Computed values

formula & system & functional & remark & X-ray absorption onset E$_{onset}$ at the O K edge (0.25 Mb criterion) [eV] & center of gravity of the O K-edge absorption from 528 to 548 eV [eV] & energy of the sole O K-edge XANES peak [eV] \\
\hline
amorphous InGaZnO$_4$ (a-InGaZnO$_4$) & O atom (of a hydroxyl; neighbours Zn at 1.94 Å (which has 4 O), In at 2.09 Å (5 O); H at 0.972 Å; 0.97 Å from the defect) at interstitial H (charge +1; as a hydroxyl; nearest metals In at 2.6 Å, Ga at 2.7 Å, Zn at 2.7 Å, Zn at 2.8 Å and Ga at 3.0 Å), broadened by 1 eV, energy scale aligned to the experimental peak of ZnO & r2SCAN with a full core hole & such values missed their lab check; a learned potential made the glass & 533.15 & 539.51 & 535.9 \\